DFT results

We ran HSE06 on the point defect Ru_Al in AlN (q = +1) (remark: from a small supercell, whose images affect the defect strongly) and found that its distance from Ru to N (the 3 nearest N) is 1.94 Å, its stretching force constant between Ru and N (the 3 nearest N) is 13.1 eV/Å², its distance from Ru to N (the 4th nearest N) is 2.03 Å and its stretching force constant between Ru and N (the 4th nearest N) is 8.9 eV/Å².
We ran PBEsol on Ru on B's site in BN (F-43m) (charge +1) (remark: from a small supercell, whose images affect the defect strongly) and found that its distance from Ru to N (the 4 nearest N) is 1.83 Å and its stretching force constant between Ru and N (the 4 nearest N) is 25.5 eV/Å².